- α-Pt2Si: DFT (r2SCAN) (remark: metallic, and in good metals electrons carry most of the heat) electronic contribution to the thermal conductivity at room temperature (Wiedemann–Franz law) 170 W/(m K), Pugh ratio (K/G) 3.03, longitudinal sound velocity 4.68 km s⁻¹, transverse acoustic velocity 2.24 km s⁻¹, average sound velocity 2.52 km s⁻¹, Debye temp. 301 K, minimum lattice thermal conductivity κ_min 0.82 W/(m K)
- rock-salt ScAs (No. 225): DFT (r2SCAN) (remark: metallic, and in good metals electrons carry most of the heat) electronic contribution to the thermal conductivity at room temperature (Wiedemann–Franz law) 41 W/(m K), Pugh ratio (K/G) 1.50, longitudinal sound velocity 5.99 km s⁻¹, transverse acoustic velocity 3.56 km s⁻¹, average sound velocity 3.94 km s⁻¹, Debye temp. 428 K, minimum lattice thermal conductivity κ_min 0.97 W/(m K)
- orthorhombic AlVNb (No. 74): DFT (r2SCAN) (remark: metallic, and in good metals electrons carry most of the heat) electronic contribution to the thermal conductivity at room temperature (Wiedemann–Franz law) 14 W/(m K), Pugh ratio (K/G) 1.75, longitudinal sound velocity 6.68 km s⁻¹, transverse acoustic velocity 3.80 km s⁻¹, average sound velocity 4.23 km s⁻¹, Debye temp. 503 K, minimum lattice thermal conductivity κ_min 1.3 W/(m K)
- rhombohedral IrRh (No. 166): DFT (r2SCAN) (remark: metallic, and in good metals electrons carry most of the heat) electronic contribution to the thermal conductivity at room temperature (Wiedemann–Franz law) 130 W/(m K), Pugh ratio (K/G) 1.64, longitudinal sound velocity 5.86 km s⁻¹, transverse acoustic velocity 3.40 km s⁻¹, average sound velocity 3.77 km s⁻¹, Debye temp. 467 K, minimum lattice thermal conductivity κ_min 1.2 W/(m K)
- orthorhombic Mo5V (No. 65): DFT (r2SCAN) (remark: metallic, and in good metals electrons carry most of the heat) electronic contribution to the thermal conductivity at room temperature (Wiedemann–Franz law) 130 W/(m K), Pugh ratio (K/G) 2.23, longitudinal sound velocity 6.58 km s⁻¹, transverse acoustic velocity 3.49 km s⁻¹, average sound velocity 3.90 km s⁻¹, Debye temp. 468 K, minimum lattice thermal conductivity κ_min 1.2 W/(m K)
- cubic Pt4LaCa (No. 216): DFT (r2SCAN) (remark: metallic, and in good metals electrons carry most of the heat) electronic contribution to the thermal conductivity at room temperature (Wiedemann–Franz law) 22 W/(m K), Pugh ratio (K/G) 2.49, longitudinal sound velocity 4.13 km s⁻¹, transverse acoustic velocity 2.11 km s⁻¹, average sound velocity 2.36 km s⁻¹, Debye temp. 262 K, minimum lattice thermal conductivity κ_min 0.64 W/(m K)
- hexagonal IrNiTa (No. 194): DFT (r2SCAN) (remark: metallic, and in good metals electrons carry most of the heat) electronic contribution to the thermal conductivity at room temperature (Wiedemann–Franz law) 30 W/(m K), Pugh ratio (K/G) 2.69, longitudinal sound velocity 5.03 km s⁻¹, transverse acoustic velocity 2.51 km s⁻¹, average sound velocity 2.81 km s⁻¹, Debye temp. 348 K, minimum lattice thermal conductivity κ_min 0.96 W/(m K)
- hexagonal NiZr2AsP (No. 194): DFT (r2SCAN) (remark: metallic, and in good metals electrons carry most of the heat) electronic contribution to the thermal conductivity at room temperature (Wiedemann–Franz law) 17 W/(m K), Pugh ratio (K/G) 1.84, longitudinal sound velocity 6.30 km s⁻¹, transverse acoustic velocity 3.54 km s⁻¹, average sound velocity 3.94 km s⁻¹, Debye temp. 459 K, minimum lattice thermal conductivity κ_min 1.1 W/(m K)
- CaCu2Si (R-3m): DFT (r2SCAN) (remark: metallic, and in good metals electrons carry most of the heat) electronic contribution to the thermal conductivity at room temperature (Wiedemann–Franz law) 43 W/(m K), Pugh ratio (K/G) 1.97, longitudinal sound velocity 5.24 km s⁻¹, transverse acoustic velocity 2.88 km s⁻¹, average sound velocity 3.21 km s⁻¹, Debye temp. 366 K, minimum lattice thermal conductivity κ_min 0.90 W/(m K)
- tetragonal AuMoZrHf (No. 99): DFT (r2SCAN) (remark: metallic, and in good metals electrons carry most of the heat) electronic contribution to the thermal conductivity at room temperature (Wiedemann–Franz law) 28 W/(m K), Pugh ratio (K/G) 3.35, longitudinal sound velocity 4.18 km s⁻¹, transverse acoustic velocity 1.93 km s⁻¹, average sound velocity 2.17 km s⁻¹, Debye temp. 243 K, minimum lattice thermal conductivity κ_min 0.63 W/(m K)
- hexagonal close-packed Re: DFT (r2SCAN) (remark: metallic, and in good metals electrons carry most of the heat) electronic contribution to the thermal conductivity at room temperature (Wiedemann–Franz law) 49 W/(m K), Pugh ratio (K/G) 2.14, longitudinal sound velocity 5.48 km s⁻¹, transverse acoustic velocity 2.94 km s⁻¹, average sound velocity 3.28 km s⁻¹, Debye temp. 399 K, minimum lattice thermal conductivity κ_min 1.1 W/(m K); vs experiment: longitudinal speed of sound 5.33 km/s (ultrasonic), transverse speed of sound 2.89 km/s (ultrasonic), Debye temperature 421 K (hcp, from elastic constants)
- HfPt2Cu (I4/mmm): DFT (r2SCAN) (remark: metallic, and in good metals electrons carry most of the heat) electronic contribution to the thermal conductivity at room temperature (Wiedemann–Franz law) 77 W/(m K), Pugh ratio (K/G) 2.60, longitudinal sound velocity 4.39 km s⁻¹, transverse acoustic velocity 2.21 km s⁻¹, average sound velocity 2.48 km s⁻¹, Debye temp. 297 K, minimum lattice thermal conductivity κ_min 0.79 W/(m K)
- cubic IrNiNb6 (No. 200): DFT (r2SCAN) (remark: metallic, and in good metals electrons carry most of the heat) electronic contribution to the thermal conductivity at room temperature (Wiedemann–Franz law) 11 W/(m K), Pugh ratio (K/G) 2.25, longitudinal sound velocity 5.81 km s⁻¹, transverse acoustic velocity 3.07 km s⁻¹, average sound velocity 3.43 km s⁻¹, Debye temp. 399 K, minimum lattice thermal conductivity κ_min 1.0 W/(m K)
- NiAs-type SnPt (No. 194): DFT (r2SCAN) (remark: metallic, and in good metals electrons carry most of the heat) electronic contribution to the thermal conductivity at room temperature (Wiedemann–Franz law) 96 W/(m K), Pugh ratio (K/G) 3.03, longitudinal sound velocity 4.04 km s⁻¹, transverse acoustic velocity 1.94 km s⁻¹, average sound velocity 2.18 km s⁻¹, Debye temp. 238 K, minimum lattice thermal conductivity κ_min 0.59 W/(m K)
- hexagonal Ni2ScSi (No. 194): DFT (r2SCAN) (remark: metallic, and in good metals electrons carry most of the heat) electronic contribution to the thermal conductivity at room temperature (Wiedemann–Franz law) 54 W/(m K), Pugh ratio (K/G) 1.85, longitudinal sound velocity 6.66 km s⁻¹, transverse acoustic velocity 3.73 km s⁻¹, average sound velocity 4.15 km s⁻¹, Debye temp. 518 K, minimum lattice thermal conductivity κ_min 1.4 W/(m K)
- hexagonal Be5Sc (No. 191): DFT (r2SCAN) (remark: metallic, and in good metals electrons carry most of the heat) electronic contribution to the thermal conductivity at room temperature (Wiedemann–Franz law) 76 W/(m K), Pugh ratio (K/G) 1.00, longitudinal sound velocity 10.4 km s⁻¹, transverse acoustic velocity 6.82 km s⁻¹, average sound velocity 7.47 km s⁻¹, Debye temp. 1019 K, minimum lattice thermal conductivity κ_min 2.8 W/(m K)